Crystal, Symmetry, Case, Method, net spin moment [μB/atom]
Gd2 Mo1 O6, I-42m, at 16 GPa, PBEsol, 1.56
Mn5AlSi4, P4/mmm, -, OFR2, 0.60